Crystal; Symmetry; Case; Functional; Formation energy [eV]
ordered TiPtCuIn0.5Al0.5; P-4m2; neutral V_Cu center, vs. pure elements, 32 atoms/cell; GGA-PBEsol; 0.20